First-principles data

1. amorphous phase of In-Ga-Zn-O with 1:3:6 cation stoichiometry, O atom (bonded to 1 Ga and 3 Zn; 3.16 Å from the defect) at an O vacancy (charge +2; the missing O was bonded to 1 Ga and 3 Zn; nearest metals Zn at 1.9 Å, Zn at 2.4 Å, Ga at 2.8 Å, Zn at 3.0 Å and Zn at 3.1 Å): HSE06 on r2SCAN geometries (remark: such values missed their lab check; a learned potential made the glass) ¹⁷O quadrupolar coupling constant C_Q 1.63 MHz
2. reaction Mo((CH3)3CN)2(CH3NCH2)(N(CH3)2)* → Mo((CH3)3CN)2(N(CH3)2)* + CH3NCH2* on Si-terminated tetragonal MoSi2(112): rev-vdW-DF2 (remark: this method missed its lab check) activation energy from the adsorbed reactant 0.38 eV
3. SiH3N(CH3)2* → SiH2N(CH3)2* + H* on Si-precovered Ni/Si-terminated NiSi(111) (2.6 Si/nm²), slab area 1.16 × 10⁻¹⁴ cm² per cell: rev-vdW-DF2 (remark: the saddle is mainly another motion than the bond's breaking) Si-H bond length in the transition state (breaking bond) 1.63 angstrom, transition-state imaginary-mode wavenumber with immobile slab atoms, sign dropped 166 cm⁻¹, q_Bader(ads) at the TS -0.08 e, ZPE difference between transition state and initial state -0.04 eV
4. antiparallel bilayer of boron phosphide on WS2 in AbA Cb stacking, stacking written from the bottom layer up, anion sites capitalized, lattice mismatch fully accommodated by strain: LDA (remark: not checked against measurements) energy relative to AbA Ba stacking -29.40 meV per unit cell, spacing of the atomic planes bounding the van der Waals gap 3.194 angstrom, ΔV (top vacuum − bottom vacuum) 248.0 mV, interlayer shear phonon frequency with the layers treated as rigid 30.9 cm⁻¹, rigid-layer compressional mode frequency 56.7 cm⁻¹
5. cuprostibite (Cu2Sb), no grain boundaries, completely diffuse surface scattering, orientation average: r2SCAN + SOC + a Boltzmann size-effect model (remark: not checked against measurements; its bulk resistivity comes from a calculation that missed its lab check) ρ_film (5 nm, 295 K) 21.5 μΩ-cm, ρ_film (10 nm, 295 K) 15.9 μΩ-cm, ρ_film (20 nm, 295 K) 12.9 μΩ-cm, ρ_film (50 nm, 295 K) 11.1 μΩ-cm
6. SiOCH model surface of methylated a-SiO2 (2.8 Si-CH3/nm², 1.4 OH/nm²), reaction O-H* + SiMe2Cl2 → O-SiMe2Cl* + HCl (SiMe2Cl2 = dichlorodimethylsilane), 1.45 nm² of surface per supercell: ωB97M-V//r2SCAN+rVV10 (remark: r2SCAN+rVV10 missed its lab check on barriers; one patch of a glass that a learned potential made; the slab may have a lower form) activation energy from the adsorbed state 1.12 eV, saddle-point energy relative to the isolated reactants 0.48 eV
7. Mo(CH3C(O)CHC(CH2)O)(acac) adsorbed on Mo(321), acac: acetylacetonate: rev-vdW-DF2 (remark: this method missed its lab check) energy of formation from Mo(s), CH4(g), H2O(g) and H2(g) 5.06 eV
8. non-crystalline RuO2 skin on Ru(0001) carrying 3.8 OH groups per nm² (native oxide of ruthenium, modelled), reaction O-H* + RuO4 → O* and (RuO4·H)*, 1.57 nm² of surface per supercell: RPBE//r2SCAN+rVV10 (remark: not checked against measurements; its electronic state is in doubt; one patch of a glass that a learned potential made; other bonds change too) reaction energy with the products still adsorbed, referenced to the separated reactants 1.44 eV
9. Al on Hf's site in free-standing monolayer 1T-HfS2: r2SCAN+rVV10 (remark: the carrier is lower when delocalised; such values missed their lab check) (2+/+) charge transition level above the VBM -0.68 eV, (2+/+) charge transition level below the CBM 2.31 eV, position of the +2/+1 defect transition level relative to E_vac -7.39 eV
10. the reaction Ru(chd)(CO)* → Ru(CO)* + chd* on Ru/Si-terminated CsCl-type RuSi(110), chd: 1,3-cyclohexadiene: r2SCAN+rVV10//rev-vdW-DF2 (remark: the same calculation in rev-vdW-DF2 missed its lab check; the path may rise further; only an estimate, as no saddle converged) activation energy from the adsorbed reactant 1.74 eV
11. anion fragmentation (TaF4(OH)⁻ → TaF4 + OH⁻, gas phase): ωB97M-V//ωB97X-D3(BJ) (remark: not checked against measurements) D(0 K) 4.23 eV
12. additional Cu atom in phosphosilicate glass (PSG) containing one P atom for every eight Si atoms, charge q = +1, E_F − E_VBM = E_g/2, mean of the per-cell minimum-energy sites: HSE06 on r2SCAN geometries (remark: not checked against measurements; the glass is a bond-switching model) E_sol (ref. free Cu atom) -2.17 eV